Calculated properties

## ScZr2In3 [No. 65]
r2SCAN results
density of states at the Fermi level: 0.52 per eV per atom

## ErCo4B4 [P42/nmc]
r2SCAN results
density of states at the Fermi level: 0.34 per eV per atom

## La2Ir3Sb4 [Pnma]
r2SCAN results
density of states at the Fermi level: 0.58 per eV per atom

## Y2RuPd [No. 123]
r2SCAN results
density of states at the Fermi level: 0.34 per eV per atom

## Ag9Au2Sb [No. 123]
r2SCAN results
density of states at the Fermi level: 0.29 per eV per atom

## Sc2Co3Pd [P63/mmc]
r2SCAN results
density of states at the Fermi level: 0.42 per eV per atom

## Ca3Ag4Sn2 [No. 12]
r2SCAN results
density of states at the Fermi level: 0.54 per eV per atom

## Ca2YGa8 [Immm]
r2SCAN results
density of states at the Fermi level: 0.30 per eV per atom